[HSE06 ΔSCF on r2SCAN+rVV10 geometries] bare Si(100) slab with p(2×2) dimer buckling, C atom (bonded to 3 H and C; one of 3 alike) of intact adsorbed tBuNH2, coverage 0.85 per nm² (remark: not checked against measurements): core-level C 1s binding-energy shift (relative to C bonded to 3 H and C in gaseous tBuNH2) = -0.13 eV
[r2SCAN ΔSCF on r2SCAN+rVV10 geometries] hydroxylated monoclinic ZrO₂(-111) surface (4.5 bridging OH/nm²), C atom (bonded to H, C and N; 2.9 Å above the adsorbate-free surface's top heavy atom) of intact adsorbed imidazole, coverage 0.75 per nm² (remark: not checked against measurements): core-level C 1s binding-energy shift (relative to C bonded to H, C and N in gaseous imidazole, 1.37 and 1.37 Å from its heavy neighbours) = -0.20 eV, initial-state part of the C 1s shift (relative to C bonded to H, C and N in gaseous imidazole, 1.37 and 1.37 Å from its heavy neighbours) = 0.95 eV, final-state (screening) part of the C 1s shift (relative to C bonded to H, C and N in gaseous imidazole, 1.37 and 1.37 Å from its heavy neighbours) = -1.15 eV
[r2SCAN ΔSCF on r2SCAN+rVV10 geometries] monoclinic HfO₂(-111) hydroxylated to 2.3 bridged and 2.3 terminal OH groups/nm², C atom (bonded to 3 F and C; one of 2 alike) of intact adsorbed hexafluoroacetylacetone (enol), coverage 0.76 per nm² (remark: not checked against measurements; at best metastable, as a reacted form is lower; a bond of the surface opens): C 1s chemical shift relative to C bonded to 3 F and C in gas-phase Hhfac, mean of 2 such atoms = -1.42 eV, initial-state part of the C 1s shift (relative to C bonded to 3 F and C in gaseous Hhfac, a mean over 2 such atoms) = -0.20 eV, final-state (screening) part of the C 1s shift (relative to C bonded to 3 F and C in gaseous Hhfac, a mean over 2 such atoms) = -1.22 eV
[PBEsol ΔSCF on r2SCAN+rVV10 geometries] OH-terminated anatase TiO₂(001) (4.7 terminal OH nm⁻²), C atom (bonded to 3 H and C) of intact adsorbed Si(nPr)(OMe)3, coverage 0.78 per nm² (remark: not checked against measurements; the real surface's full reconstruction is left out): core-level C 1s binding-energy shift (relative to C bonded to 3 H and C in gaseous Si(nPr)(OMe)3) = -0.30 eV
[r2SCAN ΔSCF on r2SCAN+rVV10 geometries] bare Cu₂O (111) substrate, C atom (in C8H21N2Si; bonded to 3 H and C; one of 4 alike) of reacted SiH2(NEt2)2 (split into C8H21N2Si (on Cu and O) and H (on Cu)), coverage 0.81 per nm² (remark: not checked against measurements; another termination may be more stable; the surface is metastable, as it has a lower form; includes a rearrangement of the slab; other products may be lower): shift in C 1s core-electron binding energy from that of C bonded to 3 H and C in gas-phase SiH2(NEt2)2 = 0.34 eV, initial-state part of the C 1s shift (relative to C bonded to 3 H and C in gaseous SiH2(NEt2)2) = 1.37 eV, final-state (screening) part of the C 1s shift (relative to C bonded to 3 H and C in gaseous SiH2(NEt2)2) = -1.03 eV
[RPBE ΔSCF on r2SCAN+rVV10 geometries] clean (111) surface of rhodium, C atom (bonded to 3 H and Pt, and to Rh of the surface) of intact adsorbed Pt(MeCp)Me3, coverage 1.01 per nm² (remark: not checked against measurements; partly dissociated, with a bond stretched by over 18%): C 1s XPS chemical shift vs. C bonded to 3 H and Pt in gas-phase (MeCp)PtMe3 (adsorbate-free surface work function added) = -0.86 eV
[RPBE ΔSCF on r2SCAN+rVV10 geometries] bare W(110), C atom (bonded to 2 H, N and C, and to W of the surface) of intact adsorbed Hf(NEtMe)4, coverage 0.67 per nm² (remark: not checked against measurements): core-level C 1s binding-energy shift (relative to C bonded to 2 H, N and C in gaseous Hf(NEtMe)4, after adding the adsorbate-free surface's work function) = -0.50 eV
[CCSD(T) with a fixed core hole on r2SCAN+rVV10 geometries] gaseous pyrrole, C atom (bonded to H and 2 C; one of 2 alike), isolated molecule: C 1s binding energy shift relative to C bonded to 4 H in gas-phase CH₄ = -0.99 eV
[r2SCAN ΔSCF on r2SCAN+rVV10 geometries] amorphous SiO2 with 4.1 OH per nm², C atom (in C2H6NZr; bonded to 3 H and N; one of 2 alike) of the adsorbed product of the step O-H* + (O)2Zr(NMe2)2* → (O)3Zr(NMe2)* + HNMe2 (earlier: Zr(NMe2)4 binds at O-H and loses NMe2 as HNMe2, then the grafted group loses NMe2 as HNMe2 to another O-H), coverage 0.69 per nm² (remark: not checked against measurements; one small patch, and a learned potential made the glass; the surface is metastable, as it has a lower form; the product may have lower forms): C 1s BE shift relative to the average over 8 C atoms with 3 H and one N neighbor in free Zr(NMe2)4 molecules = 0.58 eV, initial-state part of the C 1s shift (relative to C bonded to 3 H and N in gaseous Zr(NMe2)4, a mean over 8 such atoms) = 0.97 eV, C 1s CLS, final-state part, vs. C bonded to 3 H and N in Zr(NMe2)4(g), 8-atom average of such atoms = -0.39 eV
[r2SCAN ΔSCF on r2SCAN+rVV10 geometries] hydroxylated α-Al₂O₃(0001) surface with 15.3 bridging OH groups per nm², C atom (in C12H30HfN3; bonded to 2 H, N and C; one of 6 alike) of the adsorbed product of the step O-H* + Hf(NEt2)4 → O-Hf(NEt2)3* + HNEt2, coverage 0.73 per nm² (remark: not checked against measurements; the product may have lower forms): core-level C 1s binding-energy shift (relative to C bonded to 2 H, N and C in gaseous Hf(NEt2)4, a mean over 8 such atoms) = -1.50 eV, initial-state part of the C 1s shift (relative to C bonded to 2 H, N and C in gaseous Hf(NEt2)4, a mean over 8 such atoms) = -0.82 eV, final-state (screening) part of the C 1s shift (relative to C bonded to 2 H, N and C in gaseous Hf(NEt2)4, a mean over 8 such atoms) = -0.68 eV
[PBEsol ΔSCF on r2SCAN+rVV10 geometries] (0001)-oriented β-Si₃N₄ with surface concentrations of 6.0 × 10¹⁴ OH/cm² and 6.0 × 10¹⁴ NH/cm², C atom (bonded to 3 H and Ga; one of 3 alike) of intact adsorbed GaMe3, coverage 0.67 per nm² (remark: not checked against measurements; the surface is metastable, as it has a lower form): C 1s core-level shift (CLS) referenced to C with 3 H and one Ga as bonded neighbors in the free TMGa molecule = -0.82 eV
[HSE06 ΔSCF on r2SCAN+rVV10 geometries] a-InGaZnO₄ with OH coverage of 6.9 nm⁻², C atom (in C5H14NOSn; bonded to H, 2 C and Sn) of the adsorbed product of the step O-Sn(iPr)(NMe2)2* + H2O → O-Sn(iPr)(NMe2)(OH)* + HNMe2 (earlier: Sn(iPr)(NMe2)3 binds at O-H and loses NMe2 as HNMe2), coverage 0.86 per nm² (remark: not checked against measurements; one small patch, and a learned potential made the glass; the surface is metastable, as it has a lower form; the product may have lower forms): core-level C 1s binding-energy shift (relative to C bonded to H, 2 C and Sn in gaseous Sn(iPr)(NMe2)3) = -0.38 eV